Simulation summary

Q: What does DFT-HSE06 give for hexagonal SrHOI in #186?
A: The energy of formation is -2.0 eV per atom.

Q: What does MACE-MPA-0 (machine-learned potential) give for orthorhombic KLaTi$_2$O$_6$ in #38 (started as Amm2)?
A: The energy of formation is -3.2 eV per atom.

Q: What does BEEF-vdW give for orthorhombic TiNi$_2$ in #71?
A: The energy of formation is -0.4 eV per atom.

Task: estimate the TM result for monoclinic Mg$_3$S$_2$Se in #8.
Answer: energy of formation -1.4 eV per atom

Task: estimate the DFT-r2SCAN result for tetragonal Pt$_4$Si$_5$ in #139 (remark: doubtful: it includes the strain energy of another functional's geometry).
Answer: energy of formation 0.1 eV per atom

Task: estimate the DFT-PBEsol result for orthorhombic HgGe$_2$SnTe$_4$ in #65.
Answer: energy of formation -0.1 eV per atom

Q: What does PET-OMat-S (machine-learned potential) give for rhombohedral Fe$_2$Co$_2$Sn in #166?
A: The energy of formation is 0.0 eV per atom.

Q: What does DFT-r2SCAN give for cubic Ba$_2$GaSbO$_6$ in #225?
A: The energy of formation is -2.5 eV per atom.

Task: estimate the DFT-HSE06 result for trigonal SiGe$_8$C$_7$ in #156 (remark: doubtful: it includes the strain energy of another functional's geometry).
Answer: energy of formation 0.6 eV per atom

Task: estimate the rev-vdW-DF2 result for Sn4Zn4S7Se in P3m1.
Answer: energy of formation -0.6 eV per atom

Q: What does rev-vdW-DF2 give for triclinic TaMo$_4$Se$_{10}$ in #1?
A: The energy of formation is -0.7 eV per atom.

Task: estimate the DFT-PBEsol result for orthorhombic NbRh in #51.
Answer: energy of formation -0.4 eV per atom

Q: What does rMS-RPBEl give for monoclinic Tl$_2$PdHg$_2$Cl$_8$ in #12 (remark: doubtful: it includes the strain energy of another functional's geometry)?
A: The energy of formation is -0.6 eV per atom.

Q: What does DFT-PBEsol give for CuIn4 in I41/a?
A: The energy of formation is 0.0 eV per atom.

Task: estimate the DFT-HSE06 result for V4TaC5 in I4/m (remark: doubtful: it includes the strain energy of another functional's geometry).
Answer: energy of formation -0.6 eV per atom

Q: What does DFT-PBEsol give for orthorhombic Nb$_3$Ir$_4$Ge$_4$ in #71?
A: The energy of formation is -0.4 eV per atom.

Q: What does DFT-r2SCAN give for Ag3NbS3Te in R3m?
A: The energy of formation is -0.5 eV per atom.

Task: estimate the MACE-MPA-0 (machine-learned potential) result for orthorhombic CrRh in #38.
Answer: energy of formation -0.1 eV per atom

Q: What does vdW-DF-cx give for orthorhombic MgSn$_3$Zn$_2$O$_6$ in #35 (remark: doubtful: it includes the strain energy of another functional's geometry)?
A: The energy of formation is -1.4 eV per atom.

Task: estimate the MACE-MPA-0 (machine-learned potential) result for orthorhombic Ta$_5$Ru in #65.
Answer: energy of formation -0.2 eV per atom

Q: What does rev-vdW-DF2 give for trigonal MoPtSe$_2$Te$_2$ in #164?
A: The energy of formation is -0.2 eV per atom.

Q: What does PET-OMAD-S (machine-learned potential) give for orthorhombic Ti$_3$C$_2$N in #71?
A: The energy of formation is -1.3 eV per atom.

Task: estimate the DFT-r2SCAN result for rhombohedral Sr$_3$Cr$_2$S$_8$ in #166.
Answer: energy of formation -1.3 eV per atom

Task: estimate the DFT (LDA) result for orthorhombic ordered Mg$_{0.25}$Cd$_{0.25}$Zn$_{0.5}$O in #65 (remark: doubtful: it includes the strain energy of another functional's geometry).
Answer: energy of formation -1.9 eV per atom

Q: What does PET-MAD-S 1.6 (machine-learned potential) give for tetragonal RuRh$_2$In$_3$ in #139 (I4/mmm order with 67% unlike pairs)?
A: The energy of formation is -0.4 eV per atom.

Task: estimate the r2SCAN+rVV10 result for Mg2CdHg2Te5 in C2221.
Answer: energy of formation -0.6 eV per atom

Task: estimate the DFT (LDA) result for AuSi4 in Ccce.
Answer: energy of formation 0.2 eV per atom

Task: estimate the DFT-HSE06 result for orthorhombic copper aluminum telluride in #31 (remark: doubtful: it includes the strain energy of another functional's geometry).
Answer: energy of formation -0.4 eV per atom

Q: What does TM give for trigonal Al$_8$N$_3$As$_4$Sb in #156 (remark: doubtful: it includes the strain energy of another functional's geometry)?
A: The energy of formation is -0.3 eV per atom.

Task: estimate the DFT-r2SCAN result for In4Bi2SeS in I-4m2.
Answer: energy of formation -0.3 eV per atom

Task: estimate the DFT-r2SCAN result for trigonal ordered Cs$_{1.5}$Na$_{1.5}$P in #156.
Answer: energy of formation -0.3 eV per atom

Q: What does DFT-PBEsol give for Cd4Sb2Te in I4/mmm?
A: The energy of formation is 0.3 eV per atom.